Calculated properties

HSE run on BaIn4Sb2 (space group C2/m), (010) surface plane, 7.6 Å film finished: mean density of states in a window of roughly ±0.2 eV centred on E_F = 0.277 states/eV per atom
HSE run on Th2Ge (space group I4/mcm), (101) surface plane, 6.9 Å film finished: mean density of states in a window of roughly ±0.2 eV centred on E_F = 0.806 states/eV per atom
optB88-vdW run on Au4Ag3Cd2 (space group C2/m) finished: calculated VBM–CBM gap = 0.00 eV
GGA-PBEsol run on Li2Ti3O7 (lithium trititanate) (space group P21/m), substitutional Ta on the Ti site (Ta_Ti) (site 3 of 3), 1 in 12 finished: calculated width of the largest electronic gap close to E_F = 3.234 eV, calculated E_LUMO − E_HOMO = 0.000 eV
GGA-PBEsol run on Pd6Sb2P (space group P31m), neutral Pd vacancy (11-fold site), 27-atom cell, from the pure elements finished: E_f = 0.48 eV
TM run on Zr3N2 (space group Immm), (100) surface plane, 9.8 Å film finished: mean density of states in a window of roughly ±0.2 eV centred on E_F = 0.674 states/eV per atom
r²SCAN+SOC run on TiNbAl2 (space group P4/mmm), substitutional Ta on the Nb site (Ta_Nb), 1 in 8 finished: substitution energy E_sub = 0.24 eV
MACE-MPA-0 (machine-learned potential) run on Zr2TiSnO8 (space group C222) finished: bulk modulus B_0 = 151 GPa
r²SCAN run on W2C (space group P-31m), (11-20) surface, 10.4 Å film finished: work function Φ = 3.81 eV [measured: W2C (phase not stated): work function = 4.58 eV (thermionic emission)]
DFT-LDA run on SnPt3S4Se4 (space group Cm), ultrathin sheet, 1 layer (remark: doubtful: it includes the strain energy of another functional's geometry) finished: formation energy per atom = -0.35 eV per atom
HSE run on wurtzite-stannite copper zinc germanium sulfide, substitutional Ir on the Ge site (Ir_Ge), 1 in 4 finished: calculated width of the largest electronic gap close to E_F = 0.666 eV, calculated E_LUMO − E_HOMO = 0.666 eV, total spin moment per cell = 1 μ_B, maximum spin magnetic moment on a single atom = 0.403 μ_B [measured: undoped Cu2ZnGeS4 (orthorhombic, Pmn21): band gap = 2.0 eV]
r²SCAN run on chalcopyrite-type CuPN2, substitutional Re on the P site (Re_P), 1 in 10 (remark: doubtful: two programs disagree under PBEsol) finished: substitution energy E_sub = 2.47 eV